Simulation summary

MoV5 (P2/m, monoclinic) was studied in PBEsol+DMFT, where its largest lasting magnetic moment of any d shell in the paramagnetic regime equals 0.341 Bohr magnetons, its instantaneous d-shell moment (maximum over sites) equals 1.927 Bohr magnetons and its ratio of the quasiparticle effective mass to the band mass equals 1.315.
Cl4Cu2Fe (I-42m, tetragonal) was studied in PBEsol+DMFT, where its largest lasting magnetic moment of any d shell in the paramagnetic regime equals 3.880 Bohr magnetons and its instantaneous d-shell moment (maximum over sites) equals 3.897 Bohr magnetons.
ordered Zr0.5Ti0.5C (Pmmn, orthorhombic) was studied in PBEsol+DMFT, where its largest lasting magnetic moment of any d shell in the paramagnetic regime equals 0.000 Bohr magnetons, its instantaneous d-shell moment (maximum over sites) equals 1.475 Bohr magnetons and its ratio of the quasiparticle effective mass to the band mass equals 1.022.
Within PBEsol+DMFT, RhAl (rhodium aluminide) (P42/mmc, tetragonal) is found to have a largest lasting magnetic moment of any d shell in the paramagnetic regime of 0.066 Bohr magnetons, an instantaneous d-shell moment (maximum over sites) of 1.183 Bohr magnetons and a ratio of the quasiparticle effective mass to the band mass of 1.126.
MoW2 (Cmme, orthorhombic) was studied in PBEsol+DMFT, where its largest lasting magnetic moment of any d shell in the paramagnetic regime equals 0.106 Bohr magnetons, its instantaneous d-shell moment (maximum over sites) equals 1.741 Bohr magnetons and its ratio of the quasiparticle effective mass to the band mass equals 1.041.
ReSiTi (P-62m, hexagonal) was studied in PBEsol+DMFT, where its largest lasting magnetic moment of any d shell in the paramagnetic regime equals 0.019 Bohr magnetons, its instantaneous d-shell moment (maximum over sites) equals 1.576 Bohr magnetons and its ratio of the quasiparticle effective mass to the band mass equals 1.056.
Within PBEsol+DMFT, Ca2CoNiP4Pd2 (C222, orthorhombic) is found to have a largest lasting magnetic moment of any d shell in the paramagnetic regime of 0.701 Bohr magnetons, an instantaneous d-shell moment (maximum over sites) of 1.493 Bohr magnetons and a ratio of the quasiparticle effective mass to the band mass of 1.790.
Within PBEsol+DMFT, AlCaFe3Zn (P2/m, monoclinic) is found to have a largest lasting magnetic moment of any d shell in the paramagnetic regime of 1.851 Bohr magnetons and an instantaneous d-shell moment (maximum over sites) of 2.341 Bohr magnetons.